transition-state theory on r²SCAN+rVV10 gives the reaction O-AlMe(OiPr)* + NH3 → O-AlMe(NH2)* + iPrOH (co-reactant's ligand exchange; following O-H* + AlMe2(OiPr) → O-AlMe(OiPr)* + CH4; the grafted Al is bonded to one O and one OH of the surface) on (101)-oriented alpha-cristobalite SiO₂ with a silanol number of 4.9 OH/nm2 (all single silanols) (periodic cell with a 1.63 nm² cross section) (remark: this method missed its lab check on barriers) a log10(r/s⁻¹) per free site from the gas at 1 Torr and 200 °C of 4.6, a log10(r/s⁻¹) per free site from the gas at 1 Torr and 300 °C of 4.2, a log10(r/s⁻¹) per free site from the gas at 1 Torr and 400 °C of 3.9, a log_10 k(100 °C) for barrier crossing by the adsorbed reactant (k in s⁻¹) of 5.0, a log_10 k(200 °C) for barrier crossing by the adsorbed reactant (k in s⁻¹) of 6.4 and a log_10 k(300 °C) for barrier crossing by the adsorbed reactant (k in s⁻¹) of 7.4. transition-state theory on r²SCAN+rVV10 predicts that the etch step (*Si)(*SiH)2Si(OH) + HF(g) → (*SiH)2SiF(OH) + *SiH (HF breaking the Si-Si back bond) on H-terminated Si(110) (one H per surface Si atom) (periodic slab with a lateral area of 1.25 nm²) (remark: this method missed its lab check on barriers) has a log10(r/s⁻¹) for barrier crossing per vacant site from the gas at 1 Torr and 25 °C of -22.1, a log10(r/s⁻¹) for barrier crossing per vacant site from the gas at 1 Torr and 250 °C of -11.2, a log10(r/s⁻¹) for barrier crossing per vacant site from the gas at 1 Torr and 600 °C of -5.3, a log10 of the forward rate constant (s⁻¹) at 25 °C, starting from the adsorbed reactant of -19.5, a log10 of the forward rate constant (s⁻¹) at 250 °C, starting from the adsorbed reactant of -5.7 and a log10 of the forward rate constant (s⁻¹) at 600 °C, starting from the adsorbed reactant of 1.6. transition-state theory on RPBE//r²SCAN+rVV10 gives the reaction WF6 → WF5* + F* (dissociative adsorption) on bare Au(111) surface (1.16 nm² slab cell) (remark: r2SCAN+rVV10 missed its lab check on barriers) a log10(rate/s⁻¹) per free site from the gas at 1 Torr, 100 °C of -41.2, a log10(rate/s⁻¹) per free site from the gas at 1 Torr, 200 °C of -32.1, a log10(rate/s⁻¹) per free site from the gas at 1 Torr, 300 °C of -26.1 and a log10(rate/s⁻¹) per free site from the gas at 1 Torr, 400 °C of -21.9. transition-state theory on HSE06-D3(BJ)//r²SCAN+rVV10 predicts that the reaction O-H* + Si2Cl6 → O-Si(SiCl3)Cl2* + HCl (first ligand exchange; SiCl3 = trichlorosilyl) on hydroxylated MgO(111), with 13.1 bridging OH per nm² (0.91 nm² cell) (remark: r2SCAN+rVV10 missed its lab check on barriers) has a log10(r/s⁻¹) per free site from the gas at 1 Torr and 400 °C of 1.0, a log10 of the unimolecular rate constant in s⁻¹ from the start of the path, 100 °C of 6.1, a log10 of the unimolecular rate constant in s⁻¹ from the start of the path, 200 °C of 7.3, a log10 of the unimolecular rate constant in s⁻¹ from the start of the path, 300 °C of 8.1 and a log10 of the unimolecular rate constant in s⁻¹ from the start of the path, 400 °C of 8.7. transition-state theory on HSE06-D3(BJ)//r²SCAN+rVV10 predicts that the reaction O-WF5* + H2O → O-WF4(OH)* + HF (co-reactant's ligand exchange; following O-H* + WF6 → O-WF5* + HF; the grafted W is bonded to one O of the surface) on hydroxylated α-Al2O3(0001), with 15.3 bridging OH per nm² (1.37 nm² cell) (remark: r2SCAN+rVV10 missed its lab check on barriers) has a log10(r/s⁻¹) per free site from the gas at 1 Torr and 100 °C of -4.7, a log10(r/s⁻¹) per free site from the gas at 1 Torr and 200 °C of -3.6, a log10(r/s⁻¹) per free site from the gas at 1 Torr and 300 °C of -2.8, a log10(r/s⁻¹) per free site from the gas at 1 Torr and 400 °C of -2.3, a log_10 k(100 °C) for barrier crossing by the adsorbed reactant (k in s⁻¹) of -2.7 and a log_10 k(200 °C) for barrier crossing by the adsorbed reactant (k in s⁻¹) of 0.2. transition-state theory on HSE06-D3(BJ)//r²SCAN+rVV10 with a ωB97M-V cluster correction gives the reaction N-H* + TiBr4 → N-TiBr3* + HBr (first ligand exchange) on (0001) face of β-Si₃N₄ bearing 6.0 NH₂ and 6.0 NH per 100 Å² (periodic cell with a 1.50 nm² cross section) (remark: r2SCAN+rVV10 missed its lab check on barriers; a lower path may exist) a log10(r/s⁻¹) per free site from the gas at 1 Torr and 200 °C of 1.2, a log10(r/s⁻¹) per free site from the gas at 1 Torr and 300 °C of 1.0, a log10(r/s⁻¹) per free site from the gas at 1 Torr and 400 °C of 0.8, a base-10 logarithm of the rate constant (in s⁻¹) for surmounting the barrier from an intermediate at 100 °C of -0.7, a base-10 logarithm of the rate constant (in s⁻¹) for surmounting the barrier from an intermediate at 200 °C of 2.1 and a base-10 logarithm of the rate constant (in s⁻¹) for surmounting the barrier from an intermediate at 300 °C of 4.0. transition-state theory on RPBE//r²SCAN+rVV10 predicts that the etch step NF3(g) → 3 F (each on 1 Ga) + N (on 1 N), which frees N2, with the surface's Ga-N formed, and Ga-N and Ga-N parted (NF3 breaking its N-F bond) on bare (101̄0) surface of GaN (periodic slab with a lateral area of 0.99 nm²) (remark: not checked against measurements) has a log10(r/s⁻¹) for barrier crossing per vacant site from the gas at 1 Torr and 25 °C of -3.3, a log10(r/s⁻¹) for barrier crossing per vacant site from the gas at 1 Torr and 250 °C of -0.8 and a log10(r/s⁻¹) for barrier crossing per vacant site from the gas at 1 Torr and 600 °C of 0.7. transition-state theory on RPBE//r²SCAN+rVV10 predicts that the reaction H2O(g) → OH* + H* (dissociative adsorption; OH goes to the In atom and H to the Sb atom) at two bonded surface atoms (bare In and bare Sb) on clean (110)-oriented InSb surface (1.80 nm² slab cell) (remark: r2SCAN+rVV10 missed its lab check on barriers) has a log10(rate/s⁻¹) per free site from the gas at 1 Torr, 300 °C of -6.8, a log10(rate/s⁻¹) per free site from the gas at 1 Torr, 400 °C of -5.4, a log10(rate/s⁻¹) per free site from the gas at 1 Torr, 500 °C of -4.3, a base-10 logarithm of the rate constant (s⁻¹) at 300 °C, with the adsorbed state as the initial state of 0.8, a base-10 logarithm of the rate constant (s⁻¹) at 400 °C, with the adsorbed state as the initial state of 2.6 and a base-10 logarithm of the rate constant (s⁻¹) at 500 °C, with the adsorbed state as the initial state of 3.9. transition-state theory on RPBE//r²SCAN+rVV10 predicts that the etch step PF3(g) → F (on 1 Ga) + PF2 (on 1 P) (PF3 breaking its P-F bond) on bare GaP(110) surface (lateral cell area of 1.25 nm²) (remark: not checked against measurements) has a log10(rate/s⁻¹) per free site, from the gas at 1 Torr and 25 °C of -13.8, a log10(rate/s⁻¹) per free site, from the gas at 1 Torr and 250 °C of -7.5 and a log10(rate/s⁻¹) per free site, from the gas at 1 Torr and 600 °C of -3.9. transition-state theory on r²SCAN+rVV10 gives the reaction PH3(g) → PH2* + H* (dissociative adsorption) at the two atoms of one dimer (bare As and bare As) on clean AlAs(001)-c(4×4)β (the dimer is the middle one of its block, 1.28 nm² cell) (remark: this method missed its lab check on barriers) a log10(r/s⁻¹) per free site from the gas at 1 Torr and 400 °C of -9.1, a log10(r/s⁻¹) per free site from the gas at 1 Torr and 550 °C of -6.8, a log10(r/s⁻¹) per free site from the gas at 1 Torr and 700 °C of -5.2, a log_10 k(400 °C) for barrier crossing by the adsorbed reactant (k in s⁻¹) of -1.6 and a log_10 k(550 °C) for barrier crossing by the adsorbed reactant (k in s⁻¹) of 0.9. transition-state theory on RPBE//r²SCAN+rVV10 gives the etch step Br2(g) → Br (on a further Ge) + Br (on a further Ge), with the surface's Ge-Ge and Ge-Ge parted, and Ge-F formed, and Ge-F parted (the first reaction of Br2 near the Ge-Ge back bond of (*Ge)GeF3; once the site has reacted with 2 F2) on Ge(111) with one F on each top Ge atom (lateral cell area of 1.25 nm²) (remark: r2SCAN+rVV10 missed its lab check on barriers; an adsorbed atom starts beneath the surface; another bond may react more easily) a log10(rate/s⁻¹) per free site, from the gas at 1 Torr and 25 °C of -25.4, a log10(rate/s⁻¹) per free site, from the gas at 1 Torr and 250 °C of -13.6 and a log10(rate/s⁻¹) per free site, from the gas at 1 Torr and 600 °C of -7.2. transition-state theory on RPBE//r²SCAN+rVV10 predicts that the reaction CBr4(g) → CBr3* + Br* (dissociative adsorption; CBr3 goes to the In atom and Br to the N atom) at two bonded surface atoms (bare In and bare N) on clean InN(10-10) (1.61 nm² cell) (remark: r2SCAN+rVV10 missed its lab check on barriers) has a log10(rate/s⁻¹) per free site from the gas at 1 Torr, 400 °C of -3.2, a log10(rate/s⁻¹) per free site from the gas at 1 Torr, 550 °C of -2.3 and a log10(rate/s⁻¹) per free site from the gas at 1 Torr, 700 °C of -1.7.